crystal, symmetry, system, theory, remark, top optical phonon [cm-1]
Sr2Ag2PAs, P-6m2, at 1 GPa, r2SCAN, without LO-TO splitting, 223
SrPt₅, No. 191, (101̄0) plane strained biaxially by +1.2%, PBEsol, without LO-TO splitting, 213